First-principles data

DD-PBE0+SOC predicts that TlF in P4/nmm, No. 129 (at 0.5 GPa) has a computed direct gap E$_{g}$,dir of 4.106 eV.